Calculated properties

When titanium on the silicon site adjacent to a silicon antisite on the carbon site (TiSi–SiC) in 4H-SiC (4H polytype, charge +3, spin 1/2, on the quasi-cubic site of C and the quasi-cubic site of Si, about Cs symmetry, nucleus: Si with 4 C at 1.85 to 1.92 Å, 2.81 Å from the atom with the most spin, mean of 2 alike) is calculated with PBEsol on HSE06 geometries (remark: the ground state is unsure; the isotropic part lacks core polarization), the isotropic ²⁹Si hyperfine coupling a is -11.7 MHz and the axial ²⁹Si hyperfine coupling b (A∥ = a + 2b) is -0.42 MHz.